Q: What does r2SCAN give for a neutral magnesium vacancy in PbMgLi$_2$ (space group Fm$\bar{3}$m) (32 atoms per supercell) (remark: doubtful)?
A: The density of states within about 0.4 eV of the Fermi level is 0.229 states/eV per atom.

Q: What does PBE give for Ir substituting for Rh in Li4RhH4 (space group I4/m) (1 in 4) (remark: doubtful: it includes the strain energy of another functional's geometry)?
A: The substitution energy is 0.0 eV.

Task: estimate the PBE+D3(BJ) result for a neutral tin-on-selenium antisite defect (next to 2 Sn and 1 Zr) in SnZrS$_2$Se$_2$ (space group Pm) (24-atom host supercell, chemical potentials taken from the elemental phases).
Answer: formation energy 0.6 eV

Task: estimate the PBE result for the Pt$_2$Si$_3$(0001) surface (space group P6$_3$/mmc) (6.1 Å slab).
Answer: mean distance to the nearest neighbour 2.423 Å, distance between the film's outermost nuclei 4.036 Å and shortest distance between two atoms 2.364 Å